DFT results

r2SCAN+rVV10 run on Ba6ZrO8 in Fm-3m finished: total magnetic moment per atom = 0.00 μB per atom